DFT results

zinc-blende InP (F-43m, no. 216), pair made of C on the P site and a P monovacancy (C_P–V_P), charge +1, spin 1/2, about Cs symmetry, nucleus: In with 4 P at 2.55 to 2.59 Å, 4.11 Å from the atom with the most spin, mean of 2 alike by r2SCAN on HSE06 geometries (remark: this charge is never the stable one) -> ∫(ρ↑ − ρ↓) dV over the atom's Voronoi cell 0.008 electrons